{"compound": "elpasolite Rb₂NaYF₆", "method": "HSE06@PBE", "calculated energy band gap [eV]": 8.62}